With r2SCAN meta-GGA, we obtain for Ar_i in Ta2N (space group P-31m) (p(Ar) = 1 bar, compound formation neglected) (remark: not checked against measurements; the lowest interstitial has a host atom off its site, which may take a high barrier to reach; in the undisturbed crystal it would dissolve less, bind to vacancies more strongly and perhaps move faster) a base-10 logarithm of the solid solubility of argon at 100 °C in atoms per matrix atom of -167.1, a base-10 logarithm of the solid solubility of argon at 400 °C in atoms per matrix atom of -95.8 and a base-10 logarithm of the solid solubility of argon at 800 °C in atoms per matrix atom of -62.7.
With r2SCAN meta-GGA, we obtain for interstitial Ar in TiAl3 (space group I4/mmm) (Ar takes a site of Al and pushes that atom out, under 1 bar of Ar, if no compound forms) (remark: not checked against measurements; the lowest interstitial has a host atom off its site, which may take a high barrier to reach; in the undisturbed crystal it would dissolve less, bind to vacancies much more strongly and perhaps move faster) a base-10 logarithm of the solid solubility of argon at 100 °C in atoms per matrix atom of -120.0, a base-10 logarithm of the solid solubility of argon at 400 °C in atoms per matrix atom of -69.3 and a base-10 logarithm of the solid solubility of argon at 800 °C in atoms per matrix atom of -45.8.
With r2SCAN meta-GGA, we obtain for interstitial Ar in TiC (space group Fm-3m) (Ar takes a site of C and pushes that atom out, under 1 bar of Ar, if no compound forms) (remark: not checked against measurements; the lowest interstitial has a host atom off its site, which may take a high barrier to reach) a base-10 logarithm of the solid solubility of argon at 100 °C in atoms per matrix atom of -133.6, a base-10 logarithm of the solid solubility of argon at 400 °C in atoms per matrix atom of -76.7 and a base-10 logarithm of the solid solubility of argon at 800 °C in atoms per matrix atom of -50.2.